| compound | space group | case | method | remark | result | expt. |
|---|---|---|---|---|---|---|
| ZrTa2C3 | P-3m1 | (10-10) surface, 8.3 Å film | WC | - | work function 4.13 eV | - |
| Zn5CdW2N8 | P1 | - | PET-OMat-S (machine-learned potential) | - | shear modulus (Hill average) 55.38 GPa; Young's modulus (Hill average) 145.6 GPa; highest zone-centre vibration of the computed cell 853.4 cm⁻¹; energy of mixing from Zn3WN4 and Cd3WN4 in the Pmn21 structure 12.06 meV/atom; Poisson's ratio (Hill average) 0.315; longitudinal speed of sound in a polycrystal 5.301 km/s | - |
| CuAu-ordered GaP₀.₅As₀.₅ | P4̄m2 | neutral Ga monovacancy, 32-atom cell | DFT (LDA) | - | calculated widest gap near the Fermi level 0.764 eV; calculated gap between filled and empty levels 0.000 eV | undoped GaP0.5As0.5 (alloy, F-43m): band gap 2.05 eV |
| AuPdZn₂ intermetallic | Fm3̄m | (110) surface plane, 8.8 Å film | DFT (PBE) | - | work function 4.75 eV | - |
| Ga₅AlP₆ (gallium aluminum phosphide) | Cm | - | DFT (PBE) | - | formation energy -0.49 eV/atom | - |
| SnGeSi | C2/m | (110) surface plane, 7.9 Å film, hydrogen-capped | DFT (PBEsol) | - | electron affinity 3.34 eV | - |
| sodium bismuth disulfide (NaBiS₂) | R3̄m | (112̄0) surface plane, 12.0 Å film | hybrid DFT (HSE06) | - | electron affinity 2.92 eV | - |
| Ga4Al3PAs6 | R3m | Ge substituting for Ga (site 1 of 4), 8.33% Ge | DFT (PBE) | doubtful | net spin moment of the cell 0.250 μB; largest spin moment on one atom 0.049 μB | - |